Computed values

Compound; Space group; Functional; Result
C₂₄H₂₀N₄O₄; P1̄; r²SCAN+rVV10; "hole effective mass at 13 degrees from the crystallographic c direction 0.92 m_0; hole effective mass at 14° from the normal to the ac plane 8.2 m_0; mh* (10° from a*) 36 m_0"
Sr₂IF₃; C2/m; DFT (r2SCAN); "m*_DOS (electrons) 0.70 m_0; electron effective density of states (Nc) at 300 K 1.5e+19 per cm³; energy difference between the first and second conduction bands 0.51 eV; mh* 1.2 m_0; hole density-of-states effective mass 3.7 m_0; valence band effective density of states Nv at 300 K 1.8e+20 per cm³"